Calculations on CuCaF4 [I4/mcm] (for T = 600 K) with r2SCAN meta-GGA yield a lattice thermal conductivity along the a axis within a single 100 nm grain of 2.2 W/(m·K), a grain-interior phonon thermal conductivity parallel to b at 100 nm grain size of 2.2 W/(m·K) and a phonon thermal conductivity in the c direction inside one 100 nm grain of 2.3 W/(m·K).
Calculations on CoMg14CaO16 [P4/mmm] (for T = 600 K) with r2SCAN+U yield a lattice thermal conductivity along the a axis within a single 100 nm grain of 6.2 W/(m·K), a grain-interior phonon thermal conductivity parallel to b at 100 nm grain size of 6.2 W/(m·K) and a phonon thermal conductivity in the c direction inside one 100 nm grain of 6.5 W/(m·K).
Calculations on CrBiSbO6 [P4_2nm] (for T = 600 K) with r2SCAN+U yield a lattice thermal conductivity along the a axis within a single 100 nm grain of 3.2 W/(m·K), a grain-interior phonon thermal conductivity parallel to b at 100 nm grain size of 3.2 W/(m·K) and a phonon thermal conductivity in the c direction inside one 100 nm grain of 2.7 W/(m·K).
Calculations on Ba6Te5S [C2/m] (for T = 600 K) with r2SCAN+rVV10 yield a lattice thermal conductivity along the a axis within a single 100 nm grain of 1.4 W/(m·K), a grain-interior phonon thermal conductivity parallel to b at 100 nm grain size of 1.2 W/(m·K) and a phonon thermal conductivity in the c direction inside one 100 nm grain of 1.3 W/(m·K).